With r²SCAN, we obtain for a Zn atom (bonded to 4 O; 3.03 Å from the defect) at an O vacancy holding two H (charge 0; as two H on metals; the missing O was bonded to 2 In and 2 Zn; nearest metals In at 2.1 Å, Zn at 2.2 Å, Zn at 2.4 Å, In at 2.8 Å and Zn at 3.0 Å) in amorphous In-Zn oxide (In:Zn = 1:2) (remark: not checked against measurements; a learned potential made the glass; includes a lasting rearrangement of the glass; with the core hole its sign may differ) a ΔEB(Zn 1s, initial state) with respect to the pristine-film Zn average of 0.34 eV and a Zn 1s BE shift (initial state only, same atom, defective minus pristine) of 0.01 eV.
Calculations on the reaction O-H* + SiH4 → O-SiH3* + H2 (first ligand exchange) on hydroxylated monoclinic HfO2(-111), with 2.3 terminal OH and 2.3 bridging OH per nm² (1.31 nm² cell) with rev-vdW-DF2//r2SCAN+rVV10 (remark: not checked against measurements) yield an energy change on reactant adsorption (adsorbed minus separated) of -0.23 eV, a reaction energy from separated reactants to separated products of -1.00 eV, an E_rxn at the preferred site among those considered (non-interacting reactants to non-interacting products) of -0.96 eV, an E(adsorbed products before desorption) − E(separated reactants) of -1.04 eV and a desorption energy E_des of the gaseous product of 0.04 eV.
Calculations on a C atom (in C5HF6O2, which has no bond to the surface; bonded to O and 2 C; one of 2 alike) of reacted hexafluoroacetylacetone (enol) (split into C5HF6O2 (with no bond to the surface) and H (on N)) on AlN(0001) with 0.75 ML NH2 and 0.25 ML NH3 together capping every top Al atom (coverage 1.00 × 10¹⁴ cm⁻²) with HSE06 ΔSCF on r2SCAN+rVV10 geometries (remark: not checked against measurements; the slab has an unscreened polarization field; other products may be lower) yield a core-level C 1s binding-energy shift (relative to C bonded to O and 2 C in gaseous Hhfac, a mean over 2 such atoms) of -3.47 eV.
With r²SCAN, we obtain for a Ga atom (with a share of the trapped electrons; neighbours O at 1.87, 1.91 and 1.98 Å; nearest metal Zn at 2.37 Å; 2.91 Å from the defect) at interstitial H (charge -1; as a hydroxyl; nearest metals Zn at 2.3 Å, Zn at 2.4 Å, Zn at 2.4 Å, Zn at 2.7 Å and Ga at 2.9 Å) in amorphous gallium-zinc oxide (1:2 Ga:Zn) (remark: not checked against measurements; a learned potential made the glass; it may ionize in a larger cell; metals trap two of the electrons, and in HSE06 such forms are almost never as stable as charge +1; includes a lasting rearrangement of the glass; without the cell's charged background, about 0.2 eV higher per unit of positive charge; with the core hole its sign may differ) a ΔEB(Ga 1s, initial state) with respect to the pristine-film Ga average of -0.29 eV and a Ga 1s BE shift (initial state only, same atom, defective minus pristine) of -0.57 eV.